{"formula": "WCrRhIr", "sg": "Pmmm", "xc": "DFT-r2SCAN", "volume [Å³/atom]": 14}
{"formula": "CuRuO4", "sg": "Pnc2, no. 30", "xc": "r2SCAN+U", "mean Bader basin volume (Cu) [Å³]": 8.2, "mean Bader basin volume (Ru) [Å³]": 9.5, "mean Bader basin volume (O) [Å³]": 10.8}
{"formula": "Mg3Ga2Al", "sg": "Ibam, no. 72", "xc": "DFT-r2SCAN", "permittivity at 633 nm (ε1)": -6.2, "permittivity at 633 nm (ε2)": 59}
{"formula": "Y5HfN6", "sg": "C2/m, no. 12", "xc": "DFT-r2SCAN", "states at the Fermi level per eV per atom of its element (Y 4d)": 0.20, "states at the Fermi level per eV per atom of its element (Hf 5d)": 0.19, "states at the Fermi level per eV per atom of its element (N 2p)": 0.041}
{"formula": "Y3Au4Sn2Si2", "sg": "Immm, no. 71", "xc": "DFT-r2SCAN", "calculated band gap [eV]": 0.0}
{"formula": "Cs10O3I4", "sg": "I4/mmm, no. 139", "xc": "r2SCAN+rVV10", "volume [Å³/atom]": 41}
{"formula": "Ba3BiO6", "sg": "R-3", "xc": "DFT-HSE06", "sizes of the largest moments within atomic spheres (O) [μB]": 0.17}
{"formula": "ordered LaSe0.5S0.5", "sg": "P4/mmm, no. 123", "xc": "r2SCAN+rVV10", "volume [Å³/atom]": 27}
{"formula": "Rb3Dy2ErO6", "sg": "C2/m, no. 12", "xc": "DFT-r2SCAN", "mean Bader charge (Rb) [e]": 0.81, "mean Bader charge (Dy) [e]": 2.12, "mean Bader charge (Er) [e]": 2.13, "mean Bader charge (O) [e]": -1.46}
{"formula": "Th6RuSn2", "sg": "P-62m, no. 189", "xc": "DFT-r2SCAN", "states at the Fermi level per eV per atom of its element (Th 6d)": 0.77, "states at the Fermi level per eV per atom of its element (Th 5f)": 0.25, "states at the Fermi level per eV per atom of its element (Ru 4d)": 0.33, "states at the Fermi level per eV per atom of its element (Sn 5s)": 0.023, "states at the Fermi level per eV per atom of its element (Sn 5p)": 0.33}
{"formula": "ZnInRhO4", "sg": "Imma, no. 74", "xc": "DFT-r2SCAN", "elastic constant (C44) [GPa]": 59.5, "elastic constant (C55) [GPa]": 59.5, "elastic constant (C66) [GPa]": 51.0}
{"formula": "MnCuAl", "sg": "P4/nmm, no. 129", "xc": "DFT-r2SCAN", "resistivity times mean free path along worst axis [×10⁻¹⁶ Ω m²]": 20.3}
{"formula": "UBe13", "sg": "Fm-3c, no. 226", "xc": "DFT-r2SCAN", "interband ε2 (3 eV)": 16, "interband ε2 (5 eV)": 11}
{"formula": "Li4Y3UTe8", "sg": "R-3m, no. 166", "xc": "r2SCAN+rVV10", "mean Bader basin volume (Li) [Å³]": 4.3, "mean Bader basin volume (Y) [Å³]": 16.4, "mean Bader basin volume (U) [Å³]": 23.6, "mean Bader basin volume (Te) [Å³]": 46.3}
{"formula": "Cu2O(SeO4)", "sg": "C2/m", "xc": "DFT-r2SCAN", "bulk modulus [GPa]": 77}
{"formula": "NaLiUF6", "sg": "P4_2nm, no. 102", "xc": "r2SCAN+U shifted to the HSE06 gap", "onset of direct absorption at 1 per μm [eV]": 6.15, "calculated onset above band gap [eV]": 2.49, "onset of direct absorption at 10 per μm [eV]": 6.72, "direct absorption at 589 nm [per μm]": 0.00, "efficiency of an ideal solar cell 0.5 μm thick by direct absorption [%]": 0.1}
{"formula": "Ni4RuPt3", "sg": "C2/m, no. 12", "xc": "DFT-r2SCAN", "volume [Å³/atom]": 13}
{"formula": "Sr3Ga3Ge2SbO14", "sg": "P321", "xc": "GW (G0W0@r2SCAN)", "calculated band gap [eV]": 6.0}
{"formula": "C4H4CdN6S4", "sg": "C2/c, no. 15", "xc": "r2SCAN+rVV10", "electron mass (at 28° from the normal to the ab plane) [m_e]": 1.5, "electron mass (at 3° from [10−1]) [m_e]": 2.2, "electron mass (along b) [m_e]": 4.8}
{"formula": "Ni2CoSb", "sg": "P4/mmm, no. 123", "xc": "DFT-r2SCAN", "log moment slope with log volume": 0.87, "hydrostatic bulk modulus [GPa]": 179}
{"formula": "Ba3Pd2P2", "sg": "Immm, no. 71", "xc": "r2SCAN+rVV10", "electrons per atom (filled shells, Ba 5p)": 6.0, "band centre from the Fermi level (filled shells, Ba 5p) [eV]": -13.88, "electrons per atom (filled shells, Pd 4d)": 9.5, "band centre from the Fermi level (filled shells, Pd 4d) [eV]": -3.05, "electrons per atom (filled shells, P 3p)": 4.5, "band centre from the Fermi level (filled shells, P 3p) [eV]": -2.48}
{"formula": "BiAlTeO6", "sg": "P312, no. 149", "xc": "DFT-r2SCAN", "bulk modulus [GPa]": 156}
{"formula": "BaAg6Si2", "sg": "P4/mmm, no. 123", "xc": "DFT-r2SCAN", "interband ε2 (3 eV)": 7.9, "interband ε2 (5 eV)": 4.9}
{"formula": "Ag2CdGeS4", "sg": "Pna21", "xc": "r2SCAN shifted to the HSE06 gap", "calculated onset above band gap [eV]": 0.05, "onset of direct absorption at 10 per μm [eV]": 3.16, "direct absorption at 589 nm [per μm]": 1.7, "efficiency of an ideal solar cell 0.5 μm thick by direct absorption [%]": 20.9}
{"formula": "Mg3CrRh4", "sg": "P4/mmm", "xc": "DFT-r2SCAN", "resistivity times mean free path along worst axis [×10⁻¹⁶ Ω m²]": 15.6}
{"formula": "Nb3Ru2Ir", "sg": "Cmmm, no. 65", "xc": "DFT-r2SCAN", "electrons per atom (filled shells, Nb 4d)": 4.1, "band centre from the Fermi level (filled shells, Nb 4d) [eV]": -2.92, "electrons per atom (filled shells, Ru 4d)": 7.3, "band centre from the Fermi level (filled shells, Ru 4d) [eV]": -2.85, "electrons per atom (filled shells, Ir 5d)": 7.9, "band centre from the Fermi level (filled shells, Ir 5d) [eV]": -3.47}
{"formula": "VNi5Zn2", "sg": "I4/mmm, no. 139", "xc": "DFT-r2SCAN", "mean Bader basin volume (V) [Å³]": 9.1, "mean Bader basin volume (Ni) [Å³]": 11.6, "mean Bader basin volume (Zn) [Å³]": 11.2}
{"formula": "YMg4Ag", "sg": "P-62m", "xc": "DFT-r2SCAN", "electrons outside the atoms per formula unit": 0.15}
{"formula": "CoZnGa4", "sg": "Ibam", "xc": "DFT-r2SCAN", "reflectance (450 nm) [%]": 56, "reflectance (550 nm) [%]": 54, "reflectance (633 nm) [%]": 58, "reflectance (650 nm) [%]": 59}
{"formula": "Ca2RhSi3", "sg": "Fmmm", "xc": "DFT-r2SCAN", "resistivity times mean free path along worst axis [×10⁻¹⁶ Ω m²]": 64.3}
{"formula": "BaHfZnAs3", "sg": "P2_1/m, no. 11", "xc": "r2SCAN+rVV10", "quadrupole coupling size (Hf) [MHz]": 690, "highest NQR line (Hf) [MHz]": 143, "field gradient Vzz (Zn) [×10²¹ V/m²]": 1.69, "field gradient's asymmetry (Zn)": 0.66, "quadrupole coupling size (Zn) [MHz]": 4.97, "highest NQR line (Zn) [MHz]": 1.39}
{"formula": "C18H14N4OS", "sg": "P2_1, no. 4", "xc": "r2SCAN+rVV10", "electrons per atom (filled shells, N 2p)": 3.3, "band centre from the valence band top (filled shells, N 2p) [eV]": -5.08, "electrons per atom (filled shells, S 3p)": 3.8, "band centre from the valence band top (filled shells, S 3p) [eV]": -4.33}